{"compound": "Mn-for-Al substitution at the Σ5 (310)[001] symmetric tilt grain boundary in RhAl of CsCl type", "system": "1 solute atom per 0.84 nm²", "method": "PBEsol", "remark": "not checked against measurements", "segregation energy from a substitutional site in bulk RhAl (negative if bound) (most stable site) [eV]": 0.05}